PBEsol run on baddeleyite (zirconium(IV) oxide), fluorine-for-oxygen substitution, threefold-coordinated O site, +1 charge state finished: d(F–O) to the closest O atom = 2.49 Å, spring constant for stretching between fluorine and the closest oxygen atom = 3.4 eV/Å², 2nd shortest F-O interatomic distance around F = 2.55 Å, k_stretch(F–O) for the 2nd closest O atom to F = 3.2 eV/Å²